{"compound": "hexagonal GaInO3", "system": "+1.12% shear strain between [11-20] and [0001]", "method": "PBEsol", "strain energy per atom [meV atom⁻¹]": 0.421, "shearing stress [GPa]": 1.034}
{"compound": "Sn4CdSe5", "space_group": "I4/m", "system": "-1.5% biaxial strain in the (001) plane", "method": "rMS-RPBEl", "remark": "doubtful: the cells may differ in a second way, such as a distortion that only some of them made, so their differences needn't come from the stated change", "average volume per atom [Å³ per atom]": 26.4}
{"compound": "PtTaGe", "space_group": "P21/m", "method": "HSE06", "E_f [eV atom⁻¹]": -0.49}
{"compound": "CuSiO3 (copper metasilicate)", "space_group": "Pmma", "system": "-1.6% biaxial strain in the (001) plane", "method": "PBEsol+D3(BJ)", "remark": "not the ground state", "net magnetization [Bohr magnetons per atom]": 0.20}
{"compound": "CuSrTeF", "space_group": "P4/nmm", "method": "PBEsol", "εs": 13.5}
{"compound": "Nb2Sn2PtS10", "space_group": "P-3m1", "system": "at 2 GPa", "method": "LDA", "average DOS within approximately ±0.4 eV of the Fermi level [states/eV per atom]": 0.272}
{"compound": "Sr2OTe", "space_group": "P4/nmm", "system": "at 8 GPa", "method": "HSE06", "average volume per atom [Å³ per atom]": 24.0}
{"compound": "Hg3PbS2Se2", "space_group": "Pmm2", "system": "Amm2 order", "method": "PET-OMAD-S (machine-learned potential)", "ω_max(Γ) of the simulation cell [cm-1]": 242.5, "configurational energy (Fmm2 ordering taken as zero) [meV atom⁻¹]": 6.162}
{"compound": "Hf2KCl6", "space_group": "P-31m", "method": "LDA", "average DOS within approximately ±0.2 eV of the Fermi level [states/eV per atom]": 0.811}
{"compound": "SNF", "space_group": "P-421c", "method": "rev-vdW-DF2", "strong-absorption onset (α = 10 μm⁻¹) [eV]": 4.062, "optical reflectance for 589 nm light [%]": 12.19, "index of refraction n for 589 nm light": 2.073, "Im(ñ) at 589 nm": 0.000, "index of refraction n for 193 nm light": 1.893, "Im(ñ) at 193 nm": 0.579}
{"compound": "FeAuSb4", "space_group": "P2/m", "system": "-1.5% biaxial strain in the (001) plane", "method": "PET-OMat-S (machine-learned potential)", "average volume per atom [Å³ per atom]": 23.2}
{"compound": "MnRh5Cu2", "space_group": "I4/mmm", "system": "-0.8% biaxial strain in the (100) plane", "method": "r2SCAN", "average DOS within approximately ±0.2 eV of the Fermi level [states/eV per atom]": 1.091, "degree of spin polarisation around EF [%]": 39.60, "maximum local spin moment [μB]": 3.669, "strain energy per atom [meV atom⁻¹]": 1.402, "average in-plane stress (tensile positive) [GPa]": -2.191}
{"compound": "BiSbO4 (bismuth antimonate)", "space_group": "Cmc21", "method": "MACE-MPA-0+D3(BJ) (machine-learned potential)", "E_f [eV atom⁻¹]": -1.62}
{"compound": "InHf3N", "space_group": "Pm-3m", "method": "PBEsol", "E_f [eV atom⁻¹]": -0.86}
{"compound": "Mn3CoFe4", "space_group": "P4/mmm", "method": "PET-OMat-S (machine-learned potential)", "E_f [eV atom⁻¹]": 0.03}
{"compound": "Al2Co3Se6", "space_group": "R3", "method": "r2SCAN", "net magnetization [Bohr magnetons per atom]": 0.82}